DFT results

indium monotelluride, free-standing 2D crystal, strained -1% along both in-plane axes
functional: PBE
lowest optical phonon at the zone centre (negative if imaginary): 31.24 cm⁻¹

BaAl2ZrO6 [R32], at a pressure of 6 GPa
functional: PBEsol
lowest optical phonon at the zone centre (negative if imaginary): -237.4 cm⁻¹